According to DFT-r2SCAN, SrMg6Zn3 (P21/m, No. 11) has a density of 3.23 g cm⁻³, a formation energy ΔE_cp relative to the most competing phases of 30 meV per atom, a cohesive energy per atom of 1.75 eV per atom and a Fermi-level density of states of 0.38 per eV per atom.
At the DFT-r2SCAN level, Ir3Sb2Te6 (R-3, No. 148) shows a density of 9.55 g cm⁻³, a formation energy ΔE_cp relative to the most competing phases of 78 meV per atom, a cohesive energy per atom of 3.94 eV per atom and a Fermi-level density of states of 0.85 per eV per atom.
At the DFT-r2SCAN level, Ca3ZnMnO6 (R-3c, No. 167) shows a density of 4.41 g cm⁻³, a formation energy ΔE_cp relative to the most competing phases of -1 meV per atom and a cohesive energy per atom of 5.22 eV per atom.
According to DFT-r2SCAN, YCoGa (Pnma, No. 62) has a density of 6.62 g cm⁻³, a formation energy ΔE_cp relative to the most competing phases of 52 meV per atom, a cohesive energy per atom of 4.35 eV per atom and a Fermi-level density of states of 0.59 per eV per atom.
At the r²SCAN+rVV10 level, Y5Hf3N8 (R-3m, No. 166) shows a density of 8.60 g cm⁻³, a formation energy ΔE_cp relative to the most competing phases of 7 meV per atom, a cohesive energy per atom of 7.06 eV per atom and a Fermi-level density of states of 0.20 per eV per atom.
At the DFT-r2SCAN level, In2GaAs3 (I-4m2) shows a density of 5.47 g cm⁻³, a formation energy ΔE_cp relative to the most competing phases of 22 meV per atom and a cohesive energy per atom of 3.10 eV per atom.
At the DFT-r2SCAN level, Ca2CrRe2O12 (C2/c, No. 15) shows a density of 4.88 g cm⁻³, a formation energy ΔE_cp relative to the most competing phases of 34 meV per atom and a cohesive energy per atom of 5.60 eV per atom.
According to DFT-r2SCAN, ReCoAlSi (F-43m, No. 216) has a density of 10.22 g cm⁻³, a formation energy ΔE_cp relative to the most competing phases of 207 meV per atom, a cohesive energy per atom of 5.38 eV per atom and a Fermi-level density of states of 0.33 per eV per atom.